Calculated properties

Fe2PtNi [Pmmm] by optB88-vdW (remark: doubtful: it includes the strain energy of another functional's geometry) -> ΔE$_{f}$ -0.1 eV per atom